Simulation summary

compound & space group & system & functional & cleaving energy [J m⁻²] \\
\hline
Nb3S4 & P-3m1 & freestanding sheet, 1L nanosheet & vdW-DF3-opt2 & 0.41 \\
LaTlI & P-3m1 & sheet, 2 layers & rVV10 & 0.27 \\
Bi2S2Te & R-3m & freestanding sheet, 2 monolayers & r2SCAN+rVV10 & 0.30 \\
Cl2HLa & R3m & freestanding sheet, 2 monolayers & HSE06+D3 & 0.17 \\
SnTeS4 & C2/m & sheet, 3 layers & rVV10 & 0.38 \\
AsCaClZn & R-3m & freestanding sheet, 1L nanosheet & rVV10 & 0.27 \\
F12NiV2 & P-1 & freestanding sheet, 2 monolayers & rVV10 & 0.25 \\
Hf2NbTe6 & C2/m & freestanding sheet, 1L nanosheet & rVV10 & 0.41 \\
PS2Zr2 & R-3m & freestanding sheet, 1L nanosheet & BEEF-vdW & 0.24 \\
MnSeTe & P3m1 & freestanding sheet, 2 monolayers & r2SCAN+rVV10 & 0.44 \\
SnAsSe3 & P63mc & sheet, 1 layer & r2SCAN+D3(BJ) & 0.35 \\
GeSb2SeTe3 & Pm & sheet, 2 layers & r2SCAN+rVV10 & 0.36 \\
Mo3S10W2 & Cm & freestanding sheet, 2 monolayers & rVV10 & 0.48 \\
Ca2MnI6 & P-31m & sheet, 1 layer & rVV10 & 0.24 \\
AgP2ScSe6 & P-31c & freestanding sheet, 2 monolayers & r2SCAN+D3(BJ) & 0.32 \\
FTi & R-3m & freestanding sheet, 2 monolayers & rVV10 & 0.37 \\